DFT results

We ran CCSD(T)//ωB97X-D3(BJ) on the gas-phase bond fission of CoHCl2 yielding CoCl2 + H (remark: not checked against measurements; spin-contaminated) and found that its bond dissociation energy at 0 K is 1.24 eV. We ran B2GP-PLYP-D3(BJ)//ωB97X-D3(BJ) on the gas-phase dissociation MoCpCl → MoCl + Cp (remark: not checked against measurements) and found that its bond dissociation energy at 0 K is 4.13 eV. When the gas-phase bond fission of SnF3Br yielding SnF3 + Br is calculated with B2GP-PLYP-D3(BJ)//ωB97X-D3(BJ) (remark: not checked against measurements), the bond dissociation energy at 0 K is 3.04 eV. We ran PBE0-D3(BJ)//ωB97X-D3(BJ) on the gas-phase dissociation W(CO)5(NCMe) → W(CO)5 + MeCN (NCMe: acetonitrile) (remark: not checked against measurements) and found that its bond dissociation energy at 0 K is 1.55 eV.